DFT results

α-cristobalite SiO2(101) slab bearing 4.9 single silanols (≡Si-OH) per square nanometer of surface, band of the O-H stretch of OH bonded to La and Si (one mode per cell) at the reacting site before the step La-O-H* + HfCl4 → La-O-HfCl3* + HCl (earlier: LaCp3 binds at O-H and loses Cp as CpH, then H2O replaces the grafted group's Cp with OH, releasing CpH (twice)), 1.6 nm² cell by r2SCAN+rVV10 (remark: such values missed their lab check in r2SCAN+rVV10; other bonds also changed, which the equation doesn't show) => band position (harmonic approximation) 3770 cm⁻¹, ν_anh (Morse estimate) 3581 cm⁻¹, harmonic wavenumber with deuterium substituted for hydrogen 2746 cm⁻¹